DFT results

Formula	Space group	Functional	Remark	Highest Γ-point phonon frequency [cm-1]
SrRuCdH6	R3m	PET-OMat-S+D3(BJ) (machine-learned potential)	without LO-TO splitting	1815